PBE run on orthorhombic ordered Hf₀.₇₅Zr₀.₂₅O₂ (Immm) finished: static ε_r = 31.2
PBEsol run on monoclinic YLu₃O₆ (Cm) finished: static ε_r = 20.6
r2SCAN run on orthorhombic HfGeO₄ (Cmmm) finished: static ε_r = 20.0
PBEsol run on elpasolite K₂NaAlH₆ finished: static ε_r = 8.3
PBEsol run on tetragonal ordered Hf₀.₇₅Ti₀.₂₅O₂ (I-42m) finished: static ε_r = 47.6
PBE run on monoclinic ordered Al₀.₇₅In₀.₂₅N (C2/m) finished: static ε_r = 37.8
PBEsol run on trigonal GaBN₂ (P3m1) finished: static ε_r = 10.5
PBE run on monoclinic Zn₃CdS₂Se₂ (Pm) (remark: doubtful) finished: static ε_r = 10.9
PBEsol run on cubic Mg₄SnSiO₈ (F-43m) finished: static ε_r = 9.5
PBE run on monoclinic CdSnO₃ (C2/m) (remark: doubtful) finished: static ε_r = 12.9
PBEsol run on cubic ordered Al₀.₇₅Ga₀.₂₅N (Pm-3m) finished: static ε_r = 23.2
PBE run on orthorhombic Be₂Cd₂Se₃Te (Pmm2) (remark: doubtful) finished: static ε_r = 11.0
PBEsol run on minrecordite (CaZnC₂O₆) finished: static ε_r = 9.6
PBE run on trigonal TiSiC₂ (P3m1) (remark: doubtful) finished: static ε_r = 22.1
PBEsol run on defect chalcopyrite CdGa₂Se₄ finished: static ε_r = 11.0 [experiment: static permittivity 9.7 (in the basal plane)]
PBE run on wurtzite GaP (remark: doubtful) finished: static ε_r = 12.5 [experiment: GaP (zincblende, F-43m): static permittivity 11.1 (300 K)]
PBEsol run on tetragonal CsRbBrI (I4/mmm) finished: static ε_r = 8.6
PBE run on tetragonal ordered AlAs₀.₅P₀.₅ (P-4m2) (remark: doubtful) finished: static ε_r = 11.0
PBEsol run on tetragonal Sc₂AsPO₈ (I-4m2) finished: static ε_r = 13.0
PBEsol run on triclinic Ge₂TiSiN₄O₂ (P1) finished: static ε_r = 8.2
PBE run on Al4PSb3 (Cm) (remark: doubtful) finished: static ε_r = 13.1
PBE+D3(BJ) run on monoclinic MoW₂S₆ (Cm) (remark: doubtful) finished: static ε_r = 12.3
PBEsol run on SnSiO4 (P21) finished: static ε_r = 8.6
PBEsol run on monoclinic AlGaPAs (Cm) (remark: doubtful) finished: static ε_r = 12.5